Simulation summary

Compound & Case & Method & Remark & Harmonic wavenumber [cm-1] \\
\hline
otherwise bare Si(001)-2×1 & band of the bend of SiH bonded to Ge and two Si (mixed with the bend of SiH bonded to three Si; the higher in wavenumber of 2 such; one mode per cell) at the reacting site after the step SiH2* → SiH* + H* (bridging neighbouring atoms of two dimers in one row (Si and Ge)), simulation cell of 2.4 nm² & GGA-PBEsol & the product may have lower forms & 595 \\
α-cristobalite SiO2(101) with 4.9 single silanols per nm² & band of the Si-O stretch of O bonded to Ga and Si (one mode per cell) at the reacting site after the step O-H* + GaMe3 → O-GaMe2* + CH4, 1.6 nm² cell & GGA-PBEsol & such values missed their lab check in r2SCAN+rVV10; the product may have lower forms & 986 \\